clean Si(111)-2×2 with adatoms, band of the antisymmetric B-H stretch of BH3 bonded to Si (2 modes per cell) at the reacting site after the step B2H6(g) → BH3* + BH3(g) (at an adatom and the nearest rest atom (bare Si and bare Si)), 1.5 nm² cell by PBEsol (remark: the product may have lower forms) → harmonic vibrational frequency (intensity-weighted average) 2409 cm^-1
SiO2(101) (α-cristobalite, 4.9 single silanols/nm²), band of the Si-O stretch of OH bonded to Si (mixed with the motion of the slab's own bonds; bend of OH bonded to Si; 2 modes per cell) at the reacting site after the step O-H* + SiH2I2 → O-SiH2I* + HI, 1.6 nm² cell by r²SCAN+rVV10 (remark: such values missed their lab check in r2SCAN+rVV10; the product may have lower forms) → harmonic vibrational frequency (intensity-weighted average) 949 cm^-1, harmonic frequency with H replaced by D 925 cm^-1